Relaxed structures from a DFT study of In on Hf's site near the interface of amorphous HfO2 on amorphous In3GaZn2O8

They can include metastable forms and reference structures, such as a clean host or a free molecule. Learned potentials proposed many of the starting structures, and made any amorphous part.

A periodic cell (Ga20Hf79In61O320Zn40, charge +1), relaxed in HSE06:
520
Lattice="11 11 0 -11 11 0 0 0 26.6804" pbc="T T T"
In -9.244 9.262 0.257
In 1.683 9.279 0.282
O 4.35 16.788 0.323
O 4.23 5.745 0.392
O 5.118 10.948 0.525
O -5.971 11.034 0.543
O -7.505 8.289 0.725
Ga 0.835 4.076 0.761
O 3.458 8.302 0.771
Ga 0.874 15.051 0.764
O -0.486 5.395 0.926
In -1.403 12.838 0.948
O -0.49 16.361 0.858
In -1.366 1.835 0.959
O 0.415 7.788 1.121
Zn 5.077 12.833 1.091
Zn -5.968 12.898 1.117
O 0.48 18.744 1.081
O -3.967 5.314 1.431
Zn -4.092 7.408 1.434
Zn 6.907 7.413 1.411
O -3.973 16.334 1.381
O -3.59 9.636 1.483
O 7.419 9.646 1.469
O -2.121 18.344 1.454
O -2.134 7.35 1.57
In -1.403 9.398 1.798
In -1.409 20.407 1.772
O 0.586 2.58 1.905
O 0.698 10.215 1.936
O 0.683 21.185 1.878
O 1.914 5.045 2.018
In -6.146 9.522 1.97
In 4.823 9.531 2.034
In -9.124 11.934 1.956
In 1.88 11.95 2.026
O 0.634 13.623 1.992
O 1.962 16.072 1.956
In 3.675 17.527 2.109
In 3.633 6.501 2.192
Zn -3.797 11.415 2.255
Zn 7.217 11.389 2.334
In -2.096 16.262 2.303
In -2.11 5.273 2.362
Ga 0.71 6.457 2.408
O -7.458 13.145 2.445
O 3.583 13.133 2.441
Zn 5.924 15.106 2.393
Zn -5.04 15.162 2.438
Ga 0.759 17.447 2.405
O -1.773 11.413 2.477
O 9.229 11.407 2.477
O -4.559 13.304 2.484
O 6.449 13.261 2.507
O -1.832 3.21 2.773
O -5.62 7.63 2.768
O 5.373 7.62 2.752
O -1.839 14.206 2.751
O -7.907 10.403 2.923
O 3.105 10.41 2.981
Zn 3.026 3.796 3.305
O 2.086 7.355 3.298
Zn 3.036 14.812 3.269
O 2.125 18.356 3.274
O 4.617 16.027 3.426
O 4.616 5.023 3.473
O -5.237 10.722 3.542
O 5.767 10.705 3.582
O -0.524 16.988 3.614
O -0.522 5.974 3.668
In 1.504 9.249 3.728
In 1.513 20.242 3.693
O -0.766 9.098 3.891
Zn -6.806 11.835 3.852
Zn 4.221 11.865 3.883
O -0.769 20.089 3.859
In -0.002 3.354 4.004
Zn -3.248 13.432 3.954
Zn 7.758 13.444 3.974
In 0.009 14.333 4.002
O -3.105 16.626 4.212
O 0.654 1.27 4.292
O -3.113 5.629 4.25
O 0.67 12.243 4.31
In -1.079 11.116 4.526
In 9.929 11.111 4.523
In -5.241 6.569 4.663
In 5.766 6.584 4.672
In -1.79 7.389 4.679
O 1.853 14.996 4.748
In -1.775 18.381 4.671
O 1.844 3.971 4.784
O -3.744 8.101 4.875
O 7.269 8.103 4.853
O -3.008 11.683 4.94
O 8 11.675 4.945
In -4.389 9.942 5.318
In 6.625 9.933 5.355
O -7.547 12.314 5.509
O 3.458 12.315 5.537
O -1.204 3.669 5.641
O -1.195 14.669 5.626
O 3.817 6.913 5.671
O -9.177 9.282 5.738
O -3.937 14.1 5.67
O 7.059 14.091 5.688
O 3.82 17.897 5.675
O 1.825 9.299 5.771
Ga -2.905 15.653 5.834
Ga -2.917 4.651 5.859
In 2.592 5.263 6.226
In 2.597 16.248 6.222
O -6.284 9.708 6.314
O 4.728 9.704 6.343
In -9.487 12.116 6.25
In 1.514 12.078 6.27
O -4.671 16.52 6.348
O -4.69 5.509 6.357
Ga -7.667 8.461 6.511
Ga 3.336 8.467 6.534
O -0.379 11.014 6.535
O 10.639 11.016 6.525
O -1.111 18.912 6.546
O -1.12 7.905 6.558
Ga -6.758 11.402 6.917
Ga 4.248 11.399 6.943
In -3.388 12.43 6.947
Zn -5.491 14.599 6.871
Zn 5.502 14.59 6.89
Zn 0.284 9.154 6.991
In 7.618 12.426 6.958
Zn 0.306 20.156 6.982
O -3.583 10.366 7.2
O 7.441 10.361 7.219
O -5.447 12.576 7.392
O 5.562 12.567 7.412
O -2.179 16.299 7.431
O 3.839 4.271 7.491
O -2.19 5.29 7.458
O 1.012 5.501 7.487
O 3.828 15.257 7.505
O 1.011 16.491 7.478
In -0.43 3.958 7.664
In -0.433 14.953 7.662
O 0.841 2.237 7.917
Ga -1.862 7.022 7.947
O -8.282 11.275 7.911
O 2.72 11.266 7.93
O 0.835 13.225 7.923
Ga -1.85 18.027 7.939
O -1.924 2.3 8.072
O -1.933 13.306 8.066
Zn -4.654 6.049 8.174
Zn -4.629 17.048 8.17
O 2.799 19.102 8.244
O 2.813 8.097 8.265
In -0.717 11.572 8.576
In 10.295 11.565 8.569
O -3.472 7.543 8.739
O 7.541 7.544 8.739
O -4.667 15.083 8.805
O 6.326 15.077 8.818
O 0.459 9.756 8.872
O 0.466 20.751 8.867
Zn 1.462 6.709 8.981
Zn 1.464 17.704 8.971
In -3.976 9.649 9.079
In 7.03 9.651 9.099
O -0.597 7.011 9.29
O -0.592 18.004 9.287
Zn -5.581 12.325 9.407
Zn 5.426 12.325 9.433
Zn -8.875 12.921 9.357
Zn 2.119 12.92 9.365
In 4.303 4.463 9.537
In -8.395 9.778 9.525
In 2.589 9.776 9.542
O -5.983 10.393 9.563
O 5.018 10.389 9.577
In 4.294 15.458 9.554
In -2.981 3.356 9.747
O -1.979 10.04 9.737
O 9.032 10.032 9.744
O -3.716 12.267 9.732
O 7.293 12.253 9.73
O -0.966 4.228 9.79
O -5.745 6.414 9.828
O 5.266 6.414 9.82
In -2.988 14.355 9.755
O -0.976 15.227 9.789
O 3.974 13.446 9.889
O -7.02 13.456 9.885
O 2.643 16.649 10.25
O 2.657 5.648 10.251
Ga -0.514 8.794 10.264
Ga -0.505 19.786 10.262
O -0.574 1.185 10.519
O -0.592 12.189 10.53
O 1.315 8.028 10.716
O -8.691 11.44 10.74
O 1.308 19.023 10.724
Ga -1.203 5.898 10.778
O 2.3 11.439 10.758
Ga -1.209 16.892 10.78
In -4.006 7.047 10.98
In 6.997 7.039 10.989
In 3.771 7.183 11.106
In 3.759 18.177 11.127
O 1.647 2.959 11.185
O -2.993 5.266 11.159
O -4.36 9.066 11.152
O 6.631 9.054 11.165
O 1.637 13.96 11.185
O -3 16.258 11.171
O -1.842 7.658 11.325
In -2.497 11.579 11.253
In 8.524 11.579 11.252
O -1.839 18.651 11.321
O -7.431 9.144 11.519
O 3.562 9.14 11.54
Ga -5.842 10.124 11.524
Ga 5.153 10.126 11.534
In -0.389 3.02 11.571
In -0.4 14.022 11.578
O -2.482 2.702 11.767
Zn -10.247 11.367 11.849
O -2.493 13.703 11.783
Zn 0.739 11.386 11.862
In -7.444 12.913 11.918
In 3.546 12.918 11.926
O 4.033 4.058 12.121
In 2.029 4.779 12.107
O -0.209 9.686 12.089
O 4.03 15.065 12.1
In 2.015 15.781 12.109
O -0.213 20.676 12.102
O -0.125 5.231 12.166
O -5.582 11.874 12.222
O 5.413 11.885 12.213
O -0.152 16.215 12.183
O -5.604 6.746 12.534
O 5.38 6.742 12.533
In 1.316 8.323 12.786
In 1.285 19.293 12.797
Zn -2.947 4.213 12.896
Zn -2.946 15.211 12.922
O -2.951 10.697 13.032
O 8.049 10.695 13.022
In -1.888 8.796 13.081
In -1.899 19.785 13.078
O -0.172 1.513 13.155
O 2.578 6.592 13.195
O -0.178 12.532 13.176
O 2.594 17.591 13.168
Ga 4.965 5.095 13.273
Ga 4.971 16.091 13.255
O -8.379 12.007 13.563
O 2.616 12.032 13.585
O -5.802 9.848 13.666
O 5.195 9.868 13.661
O -4.614 15.094 13.797
O 6.395 15.101 13.781
O -0.308 7.496 13.861
O -0.329 18.458 13.883
O 1.235 3.937 13.957
Zn -5.139 8.041 13.97
Zn 5.862 8.058 13.95
O 1.227 14.939 13.951
O -3.278 7.748 14.097
O -3.288 18.706 14.06
Hf -4.639 11.404 14.2
Hf 6.354 11.43 14.195
Zn -7.632 10.357 14.311
Zn 3.372 10.382 14.338
O -1.798 4.606 14.41
Hf -0.023 5.587 14.365
Hf -0.06 16.545 14.398
O -1.862 15.638 14.478
O 2.219 19.765 14.648
Hf 1.193 2.033 14.676
O 2.217 8.789 14.663
Zn 9.787 11.739 14.694
Zn -1.227 11.805 14.712
Hf 1.189 13.049 14.707
O 4.334 5.311 15.02
O 4.317 16.299 14.993
O -5.775 12.928 15.098
O 5.206 12.948 15.078
Hf 3.13 7.001 15.331
Hf 3.121 17.984 15.329
O -10.505 10.963 15.391
O 0.477 11.015 15.423
O 8.072 11.446 15.387
O -2.93 11.489 15.397
Zn -2.71 17.69 15.536
Zn -2.708 6.729 15.566
O 4.883 7.993 15.644
O -0.554 2.445 15.66
O -6.122 7.969 15.663
O -0.566 13.534 15.681
O 1.486 5.929 15.826
Hf -5.169 14.882 15.759
Hf 5.829 14.915 15.755
O 1.473 16.892 15.826
O -0.991 5.962 16.248
O -5.135 10.761 16.179
O 5.839 10.789 16.159
O -8.527 13.383 16.225
O -7.869 10.718 16.276
O 3.104 10.758 16.291
O 2.447 13.428 16.262
O -1.001 16.939 16.326
Hf -1.738 3.876 16.422
O -4.045 5.464 16.378
O 7.495 13.818 16.364
O -3.998 16.408 16.411
O -3.522 13.817 16.45
Hf -1.766 14.897 16.555
Hf -9.62 9.745 16.66
Hf 1.362 9.767 16.666
Hf -6.658 12.209 16.835
Hf 4.343 12.253 16.834
O 7.628 7.961 16.995
O -3.36 7.953 17.055
Hf -5.194 8.929 17.182
Hf 5.805 8.964 17.16
O 2.473 18.822 17.241
O 2.503 7.85 17.28
Hf -3.213 11.924 17.332
Hf 7.785 11.948 17.304
O -6.32 14.399 17.343
O 4.714 14.394 17.337
O -0.193 19.318 17.336
O -0.206 8.309 17.365
O 0.136 4.124 17.591
Hf 0.633 6.433 17.636
Hf 0.678 17.458 17.639
O -1.526 10.711 17.683
O 9.482 10.717 17.668
O 0.085 15.101 17.719
Hf 2.011 3.326 17.898
Hf 1.973 14.322 17.955
O -1.75 2.099 18.238
O -2.369 4.665 18.206
Hf -3.918 6.03 18.345
Hf -1.96 8.826 18.337
O -5.064 12.259 18.325
O 5.949 12.279 18.311
O -1.753 13.102 18.294
Hf -4.01 17.049 18.334
Hf -1.963 19.841 18.258
O -5.689 7.392 18.425
O 5.293 7.403 18.386
O -2.428 15.66 18.414
O -6.51 9.886 18.523
O 4.492 9.902 18.514
O -3.782 10.026 18.518
O 7.22 10.039 18.462
O -9.709 10.681 18.472
O 1.291 10.66 18.483
O 2.173 5.194 18.696
O -7.635 12.899 18.673
O 3.373 12.923 18.687
O 2.188 16.205 18.699
O 0.896 2.14 19.107
Hf -0.507 0.595 19.219
O 0.911 13.091 19.157
Hf 3.578 8.156 19.328
Hf -0.516 11.58 19.256
O 5.982 15.828 19.338
Hf -0.955 3.7 19.425
Hf -7.354 8.143 19.412
Hf -5.75 13.988 19.409
Hf 5.256 14.008 19.441
O -5.082 15.847 19.36
O -2.747 18.266 19.424
O -0.324 5.893 19.494
O -2.653 7.209 19.488
O -0.307 16.946 19.486
Hf -0.984 14.7 19.552
O 1.479 7.738 19.729
O 1.54 18.739 19.745
O -0.985 9.505 20.001
Hf -5.115 10.671 20.021
Hf 5.911 10.694 20
O -0.979 20.367 19.983
Hf -8.503 11.681 20.075
Hf 2.522 11.663 20.063
O -4.101 13.506 20.443
O 6.85 13.464 20.495
Hf 1.51 5.8 20.611
O 3.607 6.572 20.602
Hf 1.553 16.798 20.636
O -1.166 1.963 20.695
O -2.279 4.532 20.723
O 2.741 9.697 20.727
O -6.465 12.04 20.717
O 4.549 12.026 20.714
O 3.638 17.546 20.669
O -8.275 9.737 20.759
O -1.151 12.974 20.765
O -5.937 9.011 20.91
O 5.113 9.04 20.898
Hf -1.667 17.551 20.95
O 0.492 4.003 21.017
O -10.383 11.189 20.982
O 0.663 11.184 21.009
O 0.585 14.983 20.98
Hf -1.704 6.374 21.136
O -6.69 14.644 21.125
Hf 0.71 9.085 21.189
O 4.328 14.682 21.166
O -2.097 15.662 21.16
Hf 0.723 20.09 21.192
O 7.41 10.655 21.281
O -3.692 10.656 21.377
O -8.707 12.919 21.705
O 2.363 12.893 21.705
O 0.111 6.99 21.876
O 0.107 17.998 21.87
Hf -3.5 3.51 21.982
Hf -3.586 14.466 22.014
Hf 0.309 2.168 22.079
Hf 4.362 5.436 22.124
O -2.965 7.633 22.091
Hf 0.414 13.139 22.087
O -2.908 18.607 22.149
Hf 4.4 16.477 22.249
O -4.58 5.225 22.39
O -4.587 16.245 22.352
O 2.269 5.645 22.499
O 2.26 16.632 22.538
Hf -7.099 9.14 22.615
Hf 3.929 9.131 22.559
Hf 8.235 9.581 22.626
Hf -2.787 9.549 22.66
Hf -6.867 13.124 22.656
Hf 4.199 13.131 22.655
O 1.985 8.559 22.806
O -0.776 9.396 22.784
O 1.971 19.553 22.827
O -0.75 20.421 22.794
O -2.131 5.39 23.07
O -6.793 11.039 23.128
O 4.239 11 23.111
O 4.862 7.326 23.164
O 6.228 13.366 23.238
O -2.078 2.648 23.26
O -6.204 7.381 23.285
O -4.833 13.368 23.273
O -2.211 13.682 23.315
O 4.027 4.051 23.596
O 4.05 15.027 23.649
O 0.598 0.701 23.716
O 0.653 11.621 23.73
Hf -4.145 17.831 23.69
O 0.44 3.273 23.811
Hf -3.725 6.601 23.798
Hf 1.356 6.874 23.802
O 0.572 14.163 23.814
Hf 1.351 17.852 23.821
O 7.092 8.852 24.136
O -2.496 16.61 24.069
O -2.37 10.943 24.244
O 8.633 10.95 24.212
O -3.704 8.66 24.256
Hf -1.268 4.238 24.543
O -7.793 12.836 24.563
O 3.27 12.779 24.563
Hf -0.481 10.235 24.684
Hf -3.47 12.72 24.731
Hf 7.566 12.732 24.665
In -1.148 15.05 24.673
Hf -0.485 21.267 24.685
O 3.779 9.15 24.839
O -0.047 5.92 24.907
O -7.258 9.217 24.864
O -0.087 16.944 24.907
O -5.233 5.806 24.994
O 2.834 6.307 24.995
O -4.861 11.194 24.953
O 6.135 11.284 24.957
O 2.811 17.304 25.046
O 5.687 5.799 25.079
O 0.609 8.498 25.238
O -2.638 17.496 25.216
Hf 1.166 1.919 25.262
Hf -6.865 11.133 25.281
Hf 4.155 11.072 25.259
Hf 1.257 12.818 25.287
O 0.599 19.522 25.256
O -2.95 3.527 25.474
O -2.568 6.249 25.476
Hf 3.844 4.343 25.567
Hf -6.505 7.395 25.591
Hf 3.876 15.335 25.621
Hf 4.41 7.39 25.766
O -2.895 14.38 25.765
Hf -3.692 9.876 26.073
Hf 7.27 9.943 26.071
O -0.151 0.582 26.189
O -0.409 3.134 26.202
O -1.698 9.132 26.215
O -0.089 11.483 26.213
O -1.726 20.158 26.166
O 2.155 3.537 26.27
Zn -4.214 4.716 26.303
O -0.27 13.994 26.278
O 2.224 14.473 26.307
Zn -4.26 15.604 26.276
Hf -0.96 7.112 26.366
O -5.76 14.162 26.365
Hf -0.865 18.153 26.357
O -4.943 8.289 26.542
O 6.11 8.25 26.472
O -8.622 11.317 26.514
O 2.445 11.282 26.545
O 5.29 14.204 26.451
O 7.976 11.963 26.617
O -3.037 11.867 26.657
